Crystal & Space group & Theory & Result \\
\hline
NiRhTe$_4$ & P2/m & r2SCAN+rVV10 & first-neighbor distance r(Ni–Te) 2.57 Å; first-neighbor distance r(Rh–Te) 2.63 Å \\
Pd$_6$GeBi$_2$ & Immm & r²SCAN & mean atomic volume 19.2 Å³/atom \\
FeCo$_4$Pt & P6/mmm & HSE & calculated band gap E$_g$ 0.00 eV \\
YAgAu$_2$Zn$_2$ & P$\bar{3}$m1 & r²SCAN & spectral width of the hyperbolic regime 0.00 eV; average interband ε₂ between 800 and 2500 nm 39 \\